Simulation summary

| Crystal | System | Method | Bader charge on W in the ground state [e] | Final-state partial charge on W from Bader analysis, including the charge of the core hole [e] | max–min spread in initial-state W 4f7/2 chemical shifts among like atoms [eV] |
|---|---|---|---|---|---|
| clean W(110) | surface W atom (bonded to 10 W, and to O of the adsorbate; 0.1 Å above the adsorbate-free surface's top heavy atom; one of 2 alike) beside intact adsorbed hexafluoroacetylacetone (enol), adsorption density 0.88 nm⁻² | r²SCAN on r²SCAN+rVV10 geometries | 0.27 | -0.30 | 0.11 |